Computed values

[DFT-r2SCAN] sulfur substituting for copper at the (211) twin boundary in θ-CuAl2, Cu-site substitution at the site of greatest compression, GB area per solute 0.74 nm² (remark: not checked against measurements): E_seg vs. substitutional solute in bulk CuAl2 (E_seg < 0: segregation favored) = 0.12 eV